1H-MoTe₂ monolayer, free-standing, with one top-side Te point vacancy and one W atom was studied in HSE06+rVV10 on r2SCAN+rVV10 geometries (remark: the same calculation in r2SCAN+rVV10 missed its lab check), where its binding energy at the most stable site, relative to the free atom (positive = bound) equals 6.44 eV, its saddle-point energy for permeation relative to the free atom equals -2.11 eV, its energy at the most stable site relative to an adatom on the pristine sheet equals -4.75 eV and its transition-state energy for passing through the sheet, relative to an adatom on the pristine sheet equals -0.42 eV.

the gas-phase ion-pair formation e⁻ + SnMe3(OH) → SnMe3⁺ + OH⁻ + e⁻ was studied in PBE0-D3(BJ)//ωB97X-D3(BJ) (remark: not checked against measurements), where its thermochemical threshold Eth(0 K) equals 8.66 eV.

Within r2SCAN+rVV10, Al_Zr–V_O complex at the 180° (010) domain wall in orthorhombic Pca2_1 ZrO₂ (Pbca-like wall with tetragonal mode reversed and polar layers in registry, q = +1, defect pair at (0, 0, 0) and (-0.25, -0.25, 0.25) in the nonpolar parent cell, 3-fold coordinated O site, one pair per 54 Å² of wall, wall motion with O passing through the cation plane) (remark: not checked against measurements) is found to have an Eb of the pristine domain wall (same wall area) of 0.656 eV.

the gas-phase reaction [Y(OiPr)3]2 → 2 Y(OiPr)3 was studied in ωB97M(2)//PBE0-D3(BJ) (remark: not checked against measurements), where its Δ_dissH(298 K) equals 288.1 kJ mol⁻¹.

D022 Al3Ta(112) with a flat, clean surface (p(1×1) cell) was studied in DFT-r2SCAN (remark: not checked against measurements), where its probability of electron reflection into another band equals 0.15.

Within scalar-relativistic ωB97M-V, an isolated pair of neutral Cu and In atoms (lowest electronic state found, relative to the separate atoms) (remark: not checked against measurements) is found to have an energy relative to the separated atoms at R = 0.3 Å of 8852.5 eV, an energy relative to the separated atoms at R = 0.35 Å of 5942.5 eV, an energy relative to the separated atoms at R = 0.4 Å of 4143.9 eV, an energy relative to the separated atoms at R = 0.45 Å of 2989.5 eV, an energy relative to the separated atoms at R = 0.5 Å of 2138.8 eV and an energy relative to the separated atoms at R = 0.6 Å of 1131.5 eV.

B19 MoIr (space group Pmma) was studied in RPBE + Boltzmann transport (remark: the same calculation in r2SCAN missed its lab check; the phonons aren't converged), where its ρph along the a axis at 295 K equals 11.4 uOhm cm, its b-axis phonon-limited resistivity at 295 K equals 11.6 uOhm cm, its phonon-limited electrical resistivity along c at 295 K equals 11.9 uOhm cm and its direction-averaged phonon-limited resistivity at 295 K equals 11.7 uOhm cm.

the surface dissociation step CHOH* + * → HCO* + H* on Al/Rh-terminated RhAl(110) was studied in optB88-vdW//rev-vdW-DF2 (remark: the same calculation in rev-vdW-DF2 missed its lab check), where its intrinsic activation energy of the surface step, from the adsorbed reactant equals 0.38 eV.